Simulation summary

Compound & Symmetry & Functional & Result \\
\hline
Li$_2$ScNpTe$_4$ & P2/m & r2SCAN+rVV10 & magnetic moment 0.50 μB per atom \\
Ba4CaB3N6 & Im-3m & r2SCAN & interband ε2 (3 eV) 0.21; interband ε2 (5 eV) 1.4 \\
EuVO4 & I41/a & r2SCAN & electron effective mass 15.00 electron masses \\
BiRhGeO$_6$ & P-31c & r2SCAN & field gradient Vzz (Bi) -13.2 ×10²¹ V/m²; field gradient's asymmetry (Bi) 0.00; quadrupole coupling size (Bi) 134 MHz; highest NQR line (Bi) 22.4 MHz; field gradient Vzz (Rh) -14.1 ×10²¹ V/m²; field gradient's asymmetry (Rh) 0.00 \\
Hf2Al4C5 & R-3m & r2SCAN & wavelength (dip in reflectance) 410 nm; reflectance (dip in reflectance) 21 % \\
NiPtIn$_4$ & P4/mmm & r2SCAN & nearest neighbours (Ni–In) 2.68 Å; nearest neighbours (Pt–In) 2.77 Å \\
W$_2$OsB$_2$ & Pnnm & r2SCAN & mean Bader basin volume (W) 12.5 Å³; mean Bader basin volume (Os) 15.9 Å³; mean Bader basin volume (B) 7.5 Å³ \\
Y$_4$Pd$_{12}$Al & Im-3m & r2SCAN & bulk modulus 138 GPa \\